First-principles data

crystal	case	theory	remark	result
decomposition of surface-bound Ru(cyclo-CH₂CHCHCHCHCH)(CO)₃ to adsorbed Ru(CO)₃ and adsorbed cyclo-CH₂CHCHCHCHCH on ruthenium (0001)	-	harmonic transition-state theory on RPBE//rev-vdW-DF2	a ligand is bound by another atom than usual; the saddle is mainly another motion than the bond's breaking	log10 of the backward rate constant in s⁻¹ (300 °C, per site at unit coverages) 4.1
O-vacancy defect near the HfO₂(100) (orthorhombic)/SiO₂ (amorphous) interface	3.0 Å on the HfO₂ (orthorhombic) side of interface 2, site bonded to 4 hafnium atoms	HSE	one site in one model; a metastable level; this method missed its lab check	transition level above valence band of orthorhombic HfO2 (+1/0) 4.02 eV; transition level below conduction band of orthorhombic HfO2 (+1/0) 2.01 eV; transition level above valence band of amorphous SiO2 (+1/0) 4.43 eV; transition level below conduction band of amorphous SiO2 (+1/0) 3.05 eV; transition level above valence band of orthorhombic HfO2 (0/-1) 5.36 eV; transition level below conduction band of orthorhombic HfO2 (0/-1) 0.67 eV